Computed values

1. NaFeP (P4/nmm), (101) surface, 9.8 Å film: hybrid DFT (HSE06) theoretical band gap 0.00 eV